Simulation summary

According to r²SCAN+rVV10, Ag on N's site in free-standing monolayer h-BN (remark: not checked against measurements) has a formation energy when neutral (from fcc Ag and N2 gas) of 8.95 eV. At the HSE06 level, Sc on Hf's site next to Y on Hf's site in HfZrO4 in Pc (an ordered alloy, in its lowest form at each charge) (remark: not checked against measurements) shows a relaxation volume of the defect with charge 0 of 12.2 Å³, a slope of the defect formation energy versus biaxial strain in the (001) plane (tensile positive) for charge state 0 of -166 meV/% and a strain derivative of the defect formation energy under uniaxial tension along [100], charge state 0 of -7 meV/%. At the rev-vdW-DF2 level, GaEt3 adsorbed on bare θ-TaN(0001), ending in Ta (coverage 1.12 per nm², intact) (remark: the surface is metastable, as it has a lower form; at best metastable, as a reacted form is lower in r2SCAN+rVV10) shows a d_min(Ga_ads-Ta_surf) of 2.74 Å. At the DD-PBE0 on HSE06 geometries level, the Si-Ti pair (Si_{Hf}–Ti_{Hf}) in HfSiO₄ in I4₁/amd, tetragonal (charge +1, spin 1/2, about C1 symmetry, nucleus: Hf with 8 O at 2.07 to 2.48 Å, 2.16 Å from the atom with the most spin) (remark: the isotropic part lacks core polarization) shows a ¹⁷⁷Hf isotropic hyperfine parameter a_iso of -16.5 MHz and a ¹⁷⁷Hf anisotropic hyperfine parameter b (A∥ = a + 2b) of -0.64 MHz.